Calculated properties

monoclinic HfO2, nearest-neighbor Li_i–C_O pair, charge 0, spin 1/2, on the O site with 4 Hf at a mean 2.20 Å, about C1 symmetry, nucleus: O with 4 Hf at 2.12 to 2.28 Å, 2.72 Å from the atom with the most spin; PBEsol on HSE06 geometries; isotropic ¹⁷O hyperfine constant A_iso: -11.4 MHz; anisotropic ¹⁷O hyperfine coupling constant b (A∥ = a + 2b): -4.56 MHz; e²qQ/h for ¹⁷O: 0.62 MHz; Voronoi spin population of the atom: 0.030 electrons
clean (001) surface of monoclinic ZrO2, ordered monolayer of the alcohol C12H26O (R-OH → RO* + H*, R = dodecyl, H* on a surface anion); optB88-vdW on rev-vdW-DF2 geometries (remark: this kind of calculation missed its lab check; at one density or more, includes a rearrangement of the surface); optimal packing density in terms of energy per molecule, comparing 2.48 and 3.73: 3.73 molecules/nm²
an adlayer of CH2CHCH2 on Al-terminated Ni2Al3(10-11), 1.21 nm² cell; rev-vdW-DF2; electron work function at a surface coverage of 0.8 nm⁻²: 4.09 eV; average Bader charge per adsorbate at a coverage of 0.8 nm⁻²: -1.88 e; electron work function at a surface coverage of 1.7 nm⁻²: 3.90 eV; average Bader charge per adsorbate at a coverage of 1.7 nm⁻²: -1.37 e; electron work function at a surface coverage of 2.5 nm⁻²: 3.77 eV; average Bader charge per adsorbate at a coverage of 2.5 nm⁻²: -1.20 e
the reaction MoCl4* → MoCl3* + Cl* on Si-terminated Mo5Si3(110); optB88-vdW//rev-vdW-DF2 (remark: the same calculation in rev-vdW-DF2 missed its lab check; the path may not begin at the reactant's pose; it probably has a faster way to split); energy of the activated complex relative to the reactant in the gas phase: -3.47 eV
C_O + H near the interface of amorphous HfO2 on amorphous InGa3Zn2O8, 1.9 Å into the amorphous InGa3Zn2O8 from interface 1; HISS (remark: one site in one model; a metastable level in HSE06; the passivant doesn't stay bonded at the defect; includes a wider rearrangement of the stack; the same calculation in HSE06 missed its lab check); (+2/+1) charge transition level above the VBM of amorphous InGa3Zn2O8: 2.37 eV
amorphous In-Ga oxide (In:Ga = 1:5), O atom (bonded to 2 Ga; 3.20 Å from the defect) at an O vacancy holding two H (charge 0; as two H on metals; the missing O was bonded to 3 Ga; nearest metals Ga at 1.9 Å, Ga at 1.9 Å, Ga at 2.1 Å, Ga at 3.1 Å and Ga at 3.6 Å); DFT-r2SCAN (remark: such values missed their lab check; a learned potential made the glass); ¹⁷O quadrupolar coupling constant C_Q: 5.75 MHz; EFG tensor asymmetry: 0.35
amorphous GaZnO_x (Ga/Zn = 1/5), H atom (of a hydroxyl; nearest O at 0.993 and 2.90 Å; its O has Zn at 2.03 Å (which has 4 O), Zn at 2.07 Å (5 O), Zn at 2.24 Å (4 O)) at interstitial H (charge -1; as a hydroxyl; nearest metals Zn at 2.2 Å, Zn at 2.3 Å, Zn at 2.3 Å, Zn at 2.4 Å and Zn at 2.5 Å); LAK on r2SCAN geometries (remark: such values missed their lab check, which had only other elements; a learned potential made the glass; it may ionize in a larger cell; metals trap two of the electrons, and in HSE06 such forms are almost never as stable as charge +1); electric quadrupole coupling constant C_Q of the ²H nucleus: 0.219 MHz; EFG tensor asymmetry: 0.07
hydroxyl-covered (0001) face of alpha-Al2O3 bearing 15.3 bridged OH groups per square nanometre, N atom (in a molecule with no bond to the surface; bonded to 2 H and C; accepting an H bond from O) of intact adsorbed (3-aminopropyl)triethoxysilane, coverage 0.73 per nm²; r2SCAN on r2SCAN+rVV10 geometries; net Bader charge of the nitrogen atom in the ground state: -1.21 e; Bader charge of N with the core hole (hole charge included): -1.21 e; increase in the adsorbate's Bader electron population with the core hole (an overestimate of the charge transfer): 0.11
zinc-blende ZnSe, point defect F_Se, charge +1, F relaxed off the site, no free-carrier scattering; PBEsol (partly with r2SCAN force constants) + T-matrix and Boltzmann transport (remark: the same calculation in r2SCAN missed its lab check on dopants that give free carriers; the defect's scattering is probably a little low; rough, as a distortion around the defect is nearly unstable); defect density threshold for 10% suppression of κph at room temperature: 4e+18 per cm³; defect density threshold for 50% suppression of κph at room temperature: 7.8e+19 per cm³
4H-SiC in P63mc, B on C's site next to Si on C's site, 4H polytype, charge 0, spin 1/2, on the quasi-cubic site of C and the quasi-cubic site of C, about C1 symmetry, nucleus: Si with 3 C at 1.87 to 1.88 Å and 1 Si at 2.20 Å, 4.91 Å from the atom with the most spin; DD-PBE0 on HSE06 geometries (remark: the isotropic part lacks core polarization); isotropic hyperfine constant a(²⁹Si): -31.9 MHz; ²⁹Si dipolar hyperfine coupling T (A∥ = a_iso + 2T): -9.21 MHz
heavily magnesium-doped BAs (F-43m, 2.3×10²¹ dopant atoms/cm³ on 6.25% of the boron sites), periodic array of neutral dopants, at the undoped r2SCAN lattice; DFT-r2SCAN (remark: not checked against measurements); ⟨Δa/a⟩ expected on full cell relaxation: 1.496 %; linear lattice strain per unit dopant concentration: 6.55 Å³; computed strain-only band gap change ΔEg on doping: 0.047 eV
TaSi2 in P6222, S migration by the interstitial mechanism, at rest S takes a site of Si and pushes that atom out; DFT-r2SCAN (remark: not checked against measurements; reaching this path from the most stable site may cost more); Em along [001] (no ZPE): 0.75 eV; migration energy Em along [001] including zero-point energy: 0.73 eV
O interstitial near the amorphous HfO2/amorphous Al2O3 interface, 1.8 Å into the amorphous HfO2 from interface 1, bonded to 2 Al + 1 O at charge +2, bonded to 4 Al at charge -2; DFT-HSE06 (remark: one site in one model; shallow levels aren't counted; the defect moves or rebonds away from this site; its depth differs with its charge); thermodynamically stable charge state with EF at the valence band maximum of amorphous HfO2: 2 e; stable charge state at the CBM of amorphous HfO2: -2 e
reactant complex of the gas-phase abstraction Rh(EtCp)(CO)2 + Cl → Rh(cyclo[C(CHCH3)CHCHCHCH])(CO)2 + HCl, doublet; ωB97X-D3(BJ); carbon–hydrogen distance for the bond that the reaction cleaves: 1.10 angstrom; Mayer bond order of the C–H bond broken in the reaction: 0.92; Cl-H bond distance (bond that forms during the reaction): 2.79 angstrom; MBO(Cl–H) for the bond formed during the reaction: 0.00
interstitial H in amorphous In-Zn oxide (In:Zn = 1:2), 156-atom sample no. 6; HISS + transition-state theory with r2SCAN prefactors (remark: a learned potential made the glass; the activation energy is too high, to judge by measurements); log10 D0 (cm²/s), q = +1, 100–400 °C: -0.3
InAlP2 in P-4m2, Cd on In's site; DFT-HSE06; nearest-neighbour Cd–P distance, charge state 0: 2.52 angstrom; distance of the Cd atom from the lattice site, charge 0: 0.06 angstrom; nearest-neighbour Cd–P distance, charge state -1: 2.54 angstrom; distance of the Cd atom from the lattice site, charge -1: 0.01 angstrom
cubic BN, point defect V_N, net spin 0 μB at charge +3 and 1 μB at charge +2; HISS; offset ΔQ of the potential energy curve minima for charge states +3 and +2: 0.89 amu^½ Å; ΔR_max between charge states +3 and +2: 0.13 angstrom
PbTe in Fm-3m, cleavage on the (111) plane, cut between atomic planes 1.89 Å apart, with Te outermost on one side and Pb on the other; DFT-r2SCAN; tensile stress across the cleavage plane when rigidly opened by 1.05 Å: 9.95 GPa; tensile stress across the cleavage plane when rigidly opened by 1.4 Å: 8.89 GPa; tensile stress across the cleavage plane when rigidly opened by 1.9 Å: 6.08 GPa; tensile stress across the cleavage plane when rigidly opened by 2.6 Å: 2.92 GPa; tensile stress across the cleavage plane when rigidly opened by 3.6 Å: 1.01 GPa
intermediate in the gas-phase ligand-exchange reaction RuHCl(CO)3 + AlH3 → RuH2(CO)3 + AlH2Cl, singlet, with both the old and the new bonds; PW6B95-D3(BJ)//ωB97X-D3(BJ) (remark: not checked against measurements); enthalpy relative to the separated reactants at 298 K: -222.4 kJ mol⁻¹
polar orthorhombic (Pca21) Hf0.25Zr0.75O2 with Mg on 6.25% of the cation sites and compensating vacancies on 3.12% of the O sites, stress-free, one quasi-random Zr23Hf7Mg2O62 cell, uniform polarization reversal with oxygen crossing the cation planes, through Pbcm; DFT-PBEsol (remark: not checked against measurements); ΔEsw (switching barrier): 146.7 meV per formula unit; total energy change on polarization reversal with the dopant configuration frozen: 15.6 meV per formula unit; switched charge density along c divided by two (Ps): 68.8 μC/cm2
reactant complex of the gas-phase ligand exchange SiF4 + Si(CH3)3(N(CH3)2) → SiF3N(CH3)2 + SiF(CH3)3, singlet; ωB97M-V//ωB97X-D3(BJ) (remark: not checked against measurements); enthalpy relative to the separated reactants at 298 K: -35.2 kJ mol⁻¹
the gas-phase reaction AuMe3(CNMe) → AuMe3 + CNMe, CNMe: methyl isocyanide; a collision-limit estimate on ωB97M(2)//PBE0-D3(BJ) (remark: not checked against measurements); log₁₀ of the upper-bound high-pressure-limit rate coefficient in s⁻¹ at 200 °C: 2.3; log₁₀ of the upper-bound high-pressure-limit rate coefficient in s⁻¹ at 300 °C: 5.0; log₁₀ of the upper-bound high-pressure-limit rate coefficient in s⁻¹ at 400 °C: 7.0
amorphous In-Ga oxide (In:Ga = 1:2), Ga atom (with a share of the trapped electrons; neighbours O at 1.90, 1.90 and 1.91 Å; nearest metal Ga at 2.39 Å; 2.25 Å from the defect) at an O vacancy holding one H (charge -1; as H on metal; the missing O was bonded to 3 Ga; nearest metals Ga at 1.9 Å, Ga at 2.2 Å, Ga at 2.5 Å, Ga at 2.5 Å and Ga at 2.9 Å); HSE06 on r2SCAN geometries (remark: such values missed their lab check; a learned potential made the glass; metals trap two of the electrons, and in HSE06 such forms are almost never as stable as charge +1; includes a lasting rearrangement of the glass); C_Q (e²qQ/h) of ⁷¹Ga: -21.9 MHz; EFG tensor asymmetry: 0.33
gas-phase protolysis WH(CH3O)Cp2 + CH3OH → W(CH3O)2Cp2 + H2; ωB97M-V//ωB97X-D3(BJ) (remark: this method missed its lab check on transition metals' reaction enthalpies); enthalpy change of the reaction at 298 K: 4.2 kJ mol⁻¹; ΔG_rxn (100 °C, 1 bar): 25.3 kJ mol⁻¹; ΔG_rxn (200 °C, 1 bar): 30.6 kJ mol⁻¹; ΔG_rxn (300 °C, 1 bar): 35.5 kJ mol⁻¹; ΔG_rxn (400 °C, 1 bar): 40.1 kJ mol⁻¹
Pd2Si in P-62m, bound Cl–vacancy pair, with the vacancy on the Pd site,, the lowest of the inequivalent Pd sites, Cl next to 6 Pd and 5 Si, host Si displaced off the lattice sites; DFT-r2SCAN (remark: rough, from a coarse k-mesh); trace of the relaxation volume tensor: 13.6 Å³
shorted MIM capacitor with a monoclinic (P21/c) ZrO2(001) dielectric and Rh(110) electrodes, 8 cation planes thick, clamped to the polar phase's lattice, twofold axis a along the polar phase's long axis, fcc Rh strained to fit the film, abrupt single-domain model; r2SCAN+rVV10 (remark: not checked against measurements); lowest eigenvalue of the in-plane strain tensor of the electrode matched to the film (tension positive): -1.8 %; higher principal epitaxial strain of the electrode on the film (tensile positive): 0.0 %
adsorbate-free Ir(111) surface, ordered monolayer of the phosphonic acid C6H7O3P (R-PO(OH)2 → RPO3H* + ½ H2, R = phenyl), 3.93 molecules per nm², 2 per cell; BEEF-vdW on rev-vdW-DF2 geometries (remark: this kind of calculation missed its lab check; such changes were mostly too negative); work function shift ΔΦ on coating: -1.99 eV
RhCl3* dissociation to RhCl2* + Cl* on O/Rh(111) with 9.9 O atoms/nm², 1.01 nm² cell; harmonic transition-state theory on r2SCAN+rVV10//rev-vdW-DF2 (remark: the same calculation in rev-vdW-DF2 missed its lab check on clean surfaces' barriers; the layer rearranges into a higher form than its reference, and a lower one may exist; the search may have missed a lower arrangement of the layer; the slab's lower magnetic state isn't used); base-10 logarithm of the forward reaction rate constant in s⁻¹ at 200 °C: 6.2; base-10 logarithm of the forward reaction rate constant in s⁻¹ at 300 °C: 7.4; base-10 logarithm of the forward reaction rate constant in s⁻¹ at 400 °C: 8.3; log10 of the reverse rate constant in s⁻¹ at 300 °C, per site at unit coverages: 9.4; base-10 logarithm of the reaction probability per incident gas molecule at 300 °C, if not blocked by the layer: 0.0
the reaction Ni(cyclo[CCHCHCHCH])(NO)* → Ni(NO)* + cyclo[CCHCHCHCH]* on Ni/Si-terminated NiSi(010) (axes b < a < c); harmonic transition-state theory on RPBE//rev-vdW-DF2; log10 of the reverse rate constant in s⁻¹ at 300 °C, per site at unit coverages: 10.2
bare Ti(0001), ordered monolayer of the thiol C4H10S (R-SH → RS* + ½ H2, R = butyl); optB88-vdW on rev-vdW-DF2 geometries (remark: not checked against measurements; r2SCAN+rVV10's magnetism here may be an artefact; a small difference, which magnifies errors; at one density or more, without spin, though the layer may be magnetic); ΔE_rxn per additional molecule for a coverage change from 3.85 to 4.49 nm⁻² (exothermic if negative): -2.1 eV; ΔE_rxn per additional molecule for a coverage change from 4.49 to 5.39 nm⁻² (exothermic if negative): -3.7 eV
•N≡Ga3 dangling bond with an added H, near the interface of Si3N4 on polar-face GaN, 1.0 Å into the GaN from interface 2, the N face, (000-1), of GaN against Si3N4; DFT-HSE06 (remark: one site in one model; the defect moves or rebonds away from this site; its rebonding leaves an atom further out short of a bond; a lower structure may be missing; a form with H as a separate proton is probably lower; not checked against measurements); E_bind(H) referenced to H interstitial 4.9 Å deep in GaN, EF at valence-band maximum of GaN, positive for binding: -1.34 eV
Mn at the grain boundary of a Σ3 (110) twist bicrystal of bcc Mo, substituting for Mo, 1.19 solute atoms per nm²; r2SCAN + Landauer transport (remark: this method missed its lab check on pure metals' clean boundaries; the functionals differ widely on the added resistance; what a magnetic solute adds depends strongly on the functional; the functionals differ on the solute's moment; may not be converged); ΔRA relative to the clean boundary: 0.084 fΩ m²; RA: 0.844 fΩ m²; mean reflection coefficient for electrons: 49.4 %; Landauer conductance per unit cross-sectional area: 0.5854 ×10¹⁵ S/m²